* (0001) surface of ruthenium, initially bare, with 4.0 oxygen atoms added per square nanometer, recoil ejection of O from the surface, outermost surface O, 3-fold coordinated to Ru, kicked straight out along the normal, lateral cell area 0.76 nm², 0 K: r2SCAN+rVV10 on r2SCAN geometries (remark: the same calculation in r2SCAN missed its lab check on differences between elements' cohesive energies) unrelaxed removal energy of neutral O (all atoms fixed) 6.25 eV
* F-substituted Cl:Si(100)-(2×1) (1.7 F/nm² replacing Cl, originally one Cl per dimer atom), recoil ejection of F from the surface, primary knock-on atom F, 0.44 Å deeper than the outermost atom, 1 F–Si bond to the slab, directed along the normal toward vacuum, 1.18 nm² cell, 0 K: RPBE on r2SCAN geometries (remark: the same calculation in r2SCAN missed its lab check on differences between elements' cohesive energies) unrelaxed removal energy of neutral F (all atoms fixed) 5.52 eV
* amorphous SiO2 with 4.1 Si-CH3 per nm², recoil ejection of CH3 from the surface, kick along the outward normal to the group CH3 as a whole, which has 1 C-Si bond to the surface and whose C lies 0.82 Å below the highest atom, 1.45 nm² cell at 0 K: r2SCAN+rVV10 on r2SCAN geometries (remark: not checked against measurements; a learned potential made the glass) neutral CH3 removal energy at frozen geometry 4.53 eV
* clean Si0.5Ge0.5(100)-p(2×2) surface with buckled dimers, recoil ejection of Si from the surface, kick 25° from the outward normal at a random open azimuth to the Si atom, which has 3 Si-Ge bonds to the surface and lies 0.88 Å below the highest atom, 1.22 nm² cell at 0 K: r2SCAN (remark: not checked against measurements) unrelaxed removal energy of neutral Si (all atoms fixed) 5.94 eV
* initially bare Mo(110), then modified (added H: 4.8 per nm²), recoil ejection of Mo from the surface, kick along the outward normal to the Mo atom, which has 10 Mo-Mo and 2 Mo-H bonds to the surface and lies 1.10 Å below the highest atom, 0.84 nm² cell at 0 K: PBEsol on r2SCAN geometries (remark: the same calculation in r2SCAN missed its lab check on differences between elements' cohesive energies) unrelaxed removal energy of neutral Mo (all atoms fixed) 9.16 eV
* β-Si3N4(0001) with 6.0 F and 6.0 NH per nm², recoil ejection of N from the surface, kick along the outward normal to the N atom, which has 3 N-Si bonds to the surface and lies 1.13 Å below the highest atom, 1.50 nm² cell at 0 K: PBEsol on r2SCAN geometries (remark: not checked against measurements) unrelaxed removal energy of neutral N (all atoms fixed) 11.85 eV
* amorphous HfO2 with 6.7 OH per nm², then modified (OH replaced by F: 0.8 per nm²), recoil ejection of HfF from the surface, HfF launched as a whole along the outward normal, its Hf having 6 bonds to surface O and lying 1.67 Å below the outermost atom, 1.19 nm² surface cell, T = 0 K: RPBE on r2SCAN geometries (remark: not checked against measurements; a learned potential made the glass) neutral HfF removal energy at frozen geometry 17.86 eV
* (100) surface of TiN, initially bare, with 8.4 chlorine atoms added per square nanometer, recoil ejection of Cl from the surface, primary knock-on atom Cl in the topmost position, 1 Cl–Ti bond to the slab, directed along the normal toward vacuum, 0.71 nm² cell, 0 K: r2SCAN+rVV10 on r2SCAN geometries (remark: not checked against measurements) unrelaxed removal energy of neutral Cl (all atoms fixed) 3.79 eV